First-principles data

Ta2VO6 (space group P42/mnm), S substituting for O (site 2 of 2), 1 in 24 / HISS (remark: not the ground state) / calculated largest spacing between adjacent energy levels near the Fermi level: 2.185 eV / calculated occupied-unoccupied gap: 2.185 eV / cell spin magnetic moment: 12 μB / maximum local spin moment: 2.450 μB
TaGaBa4O8 (space group Cmmm, orthorhombic), Cl on the O site (Cl_O) (next to 1 Ga and 1 Ta), 1-in-24 replacement / SCAN+rVV10 / calculated largest spacing between adjacent energy levels near the Fermi level: 3.586 eV / calculated occupied-unoccupied gap: 0.000 eV
Cu2MgSiSTe3 (space group Cm, monoclinic), I on the Te site (I_Te) (site 1 of 2), 1-in-12 replacement / HISS / calculated largest spacing between adjacent energy levels near the Fermi level: 1.210 eV / calculated occupied-unoccupied gap: 1.210 eV / cell spin magnetic moment: 1 μB / maximum local spin moment: 0.264 μB
Mg3Cd4S6Se (space group Cm), Bi substituting for S (site 2 of 6), 1 in 12 / r2SCAN+D3(BJ) / calculated largest spacing between adjacent energy levels near the Fermi level: 0.580 eV / calculated occupied-unoccupied gap: 0.580 eV
AlScY2N4 (space group I-4, tetragonal), Ga on the Al site (Ga_Al), 1-in-4 replacement / PBEsol0 / calculated largest spacing between adjacent energy levels near the Fermi level: 4.000 eV / calculated occupied-unoccupied gap: 4.000 eV
spinel CdIn2O4 (space group Fd-3m) / DD-r2SCANH / calculated largest spacing between adjacent energy levels near the Fermi level: 3.398 eV / calculated occupied-unoccupied gap: 3.398 eV
CaCs2Cl2I2 (space group I4/mmm, tetragonal), Te on the Cl site (Te_Cl), 1-in-10 replacement / r2SCAN+D3(BJ)-ATM / calculated largest spacing between adjacent energy levels near the Fermi level: 3.359 eV / calculated occupied-unoccupied gap: 0.812 eV
MnLiBO3 (space group P-6, hexagonal), neutral interstitial F (F_i), 36-atom supercell / HSE12s (remark: not the ground state) / calculated largest spacing between adjacent energy levels near the Fermi level: 2.817 eV / calculated occupied-unoccupied gap: 2.817 eV / cell spin magnetic moment: 29 μB / maximum local spin moment: 4.396 μB
half-Heusler RhZrSb, Pb on the Sb site (Pb_Sb), 25% Pb-doped / HSE06 (remark: doubtful: differences from other cells or methods may come from unequal k-meshes, smearings or other settings) / calculated largest spacing between adjacent energy levels near the Fermi level: 1.295 eV
monoclinic ZrO2 (space group P21/c), Lu substituting for Zr, 12.5% Lu / HSE06 / calculated largest spacing between adjacent energy levels near the Fermi level: 5.153 eV / calculated occupied-unoccupied gap: 0.000 eV [experimental value: undoped ZrO2 (monoclinic, P21/c): band gap 5.83 eV (direct)]
zinc-blende SiGe / HSE12s / calculated largest spacing between adjacent energy levels near the Fermi level: 1.163 eV / calculated occupied-unoccupied gap: 1.163 eV [experimental value: Si0.5Ge0.5 (alloy, amorphous): optical gap 1.45 eV (film, hydrogenated a-Si,Ge:H, about 50 at.% Ge, glow discharge, Tauc plot)]
Cu2BaO2 (space group I4_1/amd, tetragonal), Mn on the Cu site (Mn_Cu), 1-in-12 replacement / HSE06 / calculated largest spacing between adjacent energy levels near the Fermi level: 1.069 eV / calculated occupied-unoccupied gap: 0.863 eV / cell spin magnetic moment: 4 μB / maximum local spin moment: 3.586 μB
8H-SiC (space group P6_3mc, hexagonal), Cl on the C site (Cl_C) (site 3 of 4), 3.12% Cl-doped / r2SCAN (remark: doubtful: the cell, or its vacuum, may be too small for this result) / calculated largest spacing between adjacent energy levels near the Fermi level: 1.538 eV [experimental value: undoped SiC (8H, P63mc): band gap 2.86 eV (indirect, exciton gap)]
Ta2Ba4O9 (space group P6_3/m, hexagonal), Ge on the O site (Ge_O) (5-fold site), 1-in-18 replacement / HISS+SOC / calculated largest spacing between adjacent energy levels near the Fermi level: 2.875 eV / calculated occupied-unoccupied gap: 1.708 eV
Zn2Cd5S6Se (space group R3m, rhombohedral), neutral Zn vacancy (V_Zn) (next to 1 S and 3 Se), 42-atom supercell / LDA (remark: doubtful: the moment doesn't fit the electron count, so bands are partly filled on this k-mesh) / calculated largest spacing between adjacent energy levels near the Fermi level: 0.545 eV / calculated occupied-unoccupied gap: 0.000 eV
InB3N4 (space group P3m1, trigonal), neutral N vacancy (V_N) (site 1 of 4), 32-atom supercell / r2SCAN+D4 / calculated largest spacing between adjacent energy levels near the Fermi level: 1.113 eV / calculated occupied-unoccupied gap: 0.000 eV